Compound	Symmetry	System	Theory	Bulk modulus [GPa]
B2 VRu	Pm-3m	started as CsCl type	r²SCAN	273